## BaSrSiS4 in P2_1/m, (10-1) facet, Sr-terminated, with S beneath, from the bulk band edges
r²SCAN+rVV10 results
EA: 1.38 eV

## Tm2OS2 in P2_1/c, (100) facet, S-terminated, with Tm beneath, from the bulk band edges
DFT-HSE06 results
remark: 4f levels left out
EA: 2.07 eV

## Ta4Rh5Sb5 in I-4, (312) surface, ending in Rh over Ta4Rh3Sb4, from the bulk band edges
DFT-r2SCAN results
EA: 3.65 eV

## Al2BiAs in I-42d, (101) facet, terminated by half a plane of Bi, with Al beneath, from the bulk band edges
r²SCAN+rVV10 results
EA: 3.56 eV

## Sr3Ti2O5F4 in I4/mmm, (101) facet, F-terminated, with TiO beneath, from the bulk band edges
DFT-HSE06 results
EA: 4.23 eV

## Cu2CdSiSe3S in Cm, (001) facet, terminated by half a plane of Cu, with 2 Se beneath, from the bulk band edges
DFT-r2SCAN results
EA: 3.86 eV

## calcite-type chromium orthoborate, (01-18) facet, O-terminated, with CrBO beneath, from the bulk band edges
r²SCAN+U results
EA: 3.75 eV

## antipovite (Cu5O2(PO4)2), (001) facet, terminated by 2 O, with Cu beneath, from the bulk band edges
DFT-HSE06 results
EA: 4.59 eV

## Ca11Si4O18S in I4/mmm, (101) facet, Ca-terminated, with 2 O beneath, from the bulk band edges
DFT-r2SCAN results
EA: 1.14 eV

## Ti2Fe2RhIrAl2 in P-4m2, (100) facet, TiFeRhAl-terminated, with TiFeIrAl beneath, from the bulk band edges
DFT-HSE06 results
EA: 3.31 eV

## lithium hydrogen selenite in P2_12_12_1, (010) facet, O-terminated, with O and LiH beneath, from the bulk band edges
DFT-HSE06 results
EA: 1.26 eV

## Ag2InBSe4 in I-4, (101) facet, Se-terminated, with B, Se and In beneath, from the bulk band edges
DFT-HSE06 results
EA: 4.60 eV